| Formula | Space group | System | Functional | Remark | Result |
|---|---|---|---|---|---|
| digadolinium carbide | R-3m | -1% uniaxial strain along [0001] | PBEsol+U | - | density of states within about 0.2 eV of the Fermi level 0.586 states/eV per atom; mean Fermi velocity 3.094 10⁵ m/s; spin polarisation near the Fermi level -4.08 %; largest spin moment on one atom 7.066 μB |
| PdAu2In intermetallic | P3m1 | -2.25% uniaxial strain along [11-20], other dimensions held | LDA | - | density of states within about 0.2 eV of the Fermi level 0.366 states/eV per atom; mean Fermi velocity 7.384 10⁵ m/s |
| Hf2FeCd intermetallic | P4/mmm | - | PBEsol | - | density of states within about 0.2 eV of the Fermi level 1.008 states/eV per atom; mean Fermi velocity 2.926 10⁵ m/s |
| rhenium cobalt silicide ReCoSi | P-62m | - | OFR2 | - | density of states within about 0.2 eV of the Fermi level 0.784 states/eV per atom |
| B1 Hf4 P3 | Pm-3m | - | SCAN | - | density of states within about 0.2 eV of the Fermi level 0.332 states/eV per atom |
| A15 V3Sn | Pm-3n | -0.5% biaxial strain in the (111) plane | r2SCAN-L | doubtful: the average over energy may be far from the value at the Fermi level itself, and can even change the other way | density of states within about 0.2 eV of the Fermi level 1.529 states/eV per atom |
| Zr3Ti3GaBi2 intermetallic | P-62m | - | r2SCAN | - | density of states within about 0.2 eV of the Fermi level 0.269 states/eV per atom |
| V4Zr intermetallic | I4/m | - | WC | - | density of states within about 0.2 eV of the Fermi level 1.593 states/eV per atom |
| NiAs-type niobium(II) sulfide | P6_3/mmc | +1.5% uniaxial strain along [1-100] | WC | - | density of states within about 0.2 eV of the Fermi level 0.667 states/eV per atom; mean Fermi velocity 5.139 10⁵ m/s |
| La4Ir3Sn | Pmm2 | at 3 GPa | SCAN+rVV10 | - | density of states within about 0.2 eV of the Fermi level 0.581 states/eV per atom |
| platinum nickel palladium germanide Pt2NiPdGe2 | P-4m2 | - | vdW-DF-C09 | - | density of states within about 0.2 eV of the Fermi level 0.184 states/eV per atom |
| Si1 Sn1 | I-4m2 | - | AM05 | - | density of states within about 0.2 eV of the Fermi level 0.412 states/eV per atom; mean Fermi velocity 12.25 10⁵ m/s |
| Hf2 S1 Se5 W1 | Cm | - | r2SCAN+D3(BJ) | - | density of states within about 0.2 eV of the Fermi level 0.461 states/eV per atom |
| titanium tantalum thallium carbide Ti3TaTl2C2 | P3m1 | at 3 GPa | MS0 | - | density of states within about 0.2 eV of the Fermi level 0.350 states/eV per atom |
| chromium platinum nickel phosphide CrPt4NiP | P4/mmm | - | PBEsol | - | density of states within about 0.2 eV of the Fermi level 0.880 states/eV per atom; spin polarisation near the Fermi level 84.95 %; largest spin moment on one atom 2.734 μB |
| Ag4PbBi intermetallic | F-43m | - | PBEsol | - | density of states within about 0.2 eV of the Fermi level 0.369 states/eV per atom |
| Bi2Te3-type indium sesquitelluride | - | - | vdW-DF-C09 | - | density of states within about 0.2 eV of the Fermi level 0.267 states/eV per atom; energy relative to the F-43m structure -65.86 meV/atom |
| B2 PdAl | - | +1% uniaxial strain along [111], other dimensions held | rMS-RPBEl | - | density of states within about 0.2 eV of the Fermi level 0.314 states/eV per atom; mean Fermi velocity 10.54 10⁵ m/s; energy relative to the unstrained cell 1.200 meV/atom; uniaxial stress, positive in tension 2.763 GPa |
| MnFe5Al4 intermetallic | P4/mmm | - | r2SCAN | - | density of states within about 0.2 eV of the Fermi level 0.736 states/eV per atom; spin polarisation near the Fermi level -8.34 %; largest spin moment on one atom 2.545 μB |
| Rh2CoPtAl4 intermetallic | R-3m | +2% biaxial strain in the (0001) plane | HSE06 | - | density of states within about 0.2 eV of the Fermi level 0.154 states/eV per atom; spin polarisation near the Fermi level 26.19 %; largest spin moment on one atom 1.698 μB |
| Mg3LiHg2 | P4/mmm | - | WC | - | density of states within about 0.2 eV of the Fermi level 0.245 states/eV per atom |
| Mo3V2 | P4/mmm | - | r2SCAN | - | density of states within about 0.2 eV of the Fermi level 0.624 states/eV per atom |
| tantalum diphosphide | P6/mmm | - | MS1 | - | density of states within about 0.2 eV of the Fermi level 0.614 states/eV per atom; mean Fermi velocity 7.235 10⁵ m/s |
| Ga2Se2Te | R3m | on the lattice of Sb2Se2Te | LDA | - | density of states within about 0.2 eV of the Fermi level 0.420 states/eV per atom |
| Ag2 Ba1 Cd1 F2 Te2 | P4mm | - | LDA | - | density of states within about 0.2 eV of the Fermi level 0.202 states/eV per atom |
| SrAg4Zn intermetallic | P-6m2 | +3% biaxial strain in the (0001) plane, other dimensions held | PBEsol | - | density of states within about 0.2 eV of the Fermi level 0.446 states/eV per atom; energy relative to the unstrained cell 16.55 meV/atom; mean in-plane stress, positive in tension 3.984 GPa |
| Rh4NiCu5 intermetallic | P3m1 | +1% biaxial strain in the (0001) plane | HISS | - | density of states within about 0.2 eV of the Fermi level 0.286 states/eV per atom; spin polarisation near the Fermi level -13.56 %; largest spin moment on one atom 1.434 μB |
| Nb1 S1 Te3 Zr1 | P3m1 | - | r2SCAN+rVV10 | - | density of states within about 0.2 eV of the Fermi level 0.694 states/eV per atom; shear modulus (Hill average) 21.51 GPa; Young's modulus (Hill average) 52.76 GPa; elastic constant C11 88.34 GPa; elastic constant C12 20.57 GPa; elastic constant C13 13.82 GPa |
| CrB-type zirconium monosilicide | - | - | HSE06 | - | density of states within about 0.2 eV of the Fermi level 0.219 states/eV per atom; mean Fermi velocity 5.708 10⁵ m/s |
| iron aluminum silicide Fe4AlSi3 | P4/mmm | - | WC | - | density of states within about 0.2 eV of the Fermi level 0.437 states/eV per atom |
| As3 Ga1 In3 P1 | P4/mmm | - | HSE06 | - | density of states within about 0.2 eV of the Fermi level 0.420 states/eV per atom |
| CaIrGa6 intermetallic | P4/mmm | - | r2SCAN+rVV10 | - | density of states within about 0.2 eV of the Fermi level 0.320 states/eV per atom |